An In atom (bonded to 6 O; 3.20 Å from the defect) at an O vacancy holding one H (charge +1; as H on metal; the missing O was bonded to 1 In and 2 Zn; nearest metals Zn at 1.8 Å, In at 2.2 Å, Zn at 2.3 Å, In at 2.8 Å and Ga at 3.1 Å) in amorphous InGaZnO4 (cooled at 270 K/ps) was studied in DFT-r2SCAN (remark: such values missed their lab check, which had only other elements; a learned potential made the glass; includes a lasting rearrangement of the glass), where its ¹¹⁵In quadrupole coupling C_Q (eQV_zz/h) equals -111 MHz and its quadrupole asymmetry parameter η equals 0.79.